Calculated properties

Q: What does HSE give for AlO4Ta (space group #13)?
A: The theoretical smallest direct gap is 5.523 eV.